Calculated properties

MnNBr (No. 65), external pressure of 6 GPa; revPBE; volume 16 Å³ per atom
ZrTiN2 (Pmmn); PBE; volume 11 Å³ per atom
AlGaInP3 (No. 156), -2% (0001) biaxial strain; PBEsol; volume 21 Å³ per atom
NiMnBa2O6 (No. 123), [110] axis strained uniaxially by +1%; PBE; volume 12 Å³ per atom